First-principles data

PbGeO$_{2}$ (space group Cm), on the lattice of SnGeO2 | r2SCAN meta-GGA | m$_{h}$* (harmonic average over directions) 1.937 m₀
ordered Cd$_{0.5}$Hg$_{0.5}$S (space group P-4m2) | r2SCAN meta-GGA | m$_{h}$* (harmonic average over directions) 0.192 m₀